First-principles data

When dissolved Be in Ta2C in P-3m1 (rich limits set by the pure elements or spontaneous vacancies, ignoring other compounds) is calculated with r2SCAN (remark: this method missed its lab check), the activation energy for Ta-vacancy-mediated diffusion at equilibrium under Ta-rich conditions, referenced to the most stable site is 9.99 eV and the equilibrium activation energy Q for diffusion via Ta vacancies in the C-rich limit, measured from its lowest-energy site is 7.10 eV.